Computed values

GaCo₃ (0001) surface (P6₃/mmc), 8.1 Å slab
functional: SevenNet-l3i5 (machine-learned potential)
specific surface energy: 1.75 J/m2

alpha-KHF2 (I4/mcm), Rb substituting for K, 1 in 8
functional: HSE06@PBE
calculated widest band gap in the vicinity of the Fermi level: 9.413 eV
calculated energy separation between the highest filled and lowest empty states: 9.413 eV

TaSn2S3Se3, As substituting for S (site 1 of 3) in a sheet, 1 in 9
functional: DFT-PBE
electronic DOS in a window of about ±0.4 eV centered on the Fermi energy: 0.188 states/eV per atom

AuIn2, (110) film, about 9 Å thick, with Pt for the outermost Au
functional: WC
electronic DOS in a window of about ±0.2 eV centered on the Fermi energy: 0.450 states/eV per atom

ordered Zn₀.₅Cd₀.₅In₂O₄ (F4̄3m)
functional: DFT (LDA)
remark: doubtful: it includes the strain energy of another functional's geometry
formation energy per atom: -1.77 eV atom⁻¹

AgNaO (F4̄3m)
functional: DFT-PBE
formation energy per atom: -0.50 eV atom⁻¹

LaTaO4 (P2/c)
functional: vdW-DF-C09
calculated band gap: 3.82 eV

LiP₅ (Pna2₁)
functional: PET-OMat-S (machine-learned potential)
formation energy per atom: -0.21 eV atom⁻¹